Calculated properties

[LDA] AsCu₆Ge (space group Fm-3m): cell volume per atom = 12.0 Å³/atom
[r2SCAN] Au₂SbTl (space group Pmc2₁): E_f = -0.07 eV/atom
[rev-vdW-DF2] BiC₄F₃K₄O₁₂SSr₃ (space group Pmm2): total magnetic moment per atom = 0.00 Bohr magnetons per atom
[r2SCAN] elpasolite F₆FeK₂Na: E_f = -2.96 eV/atom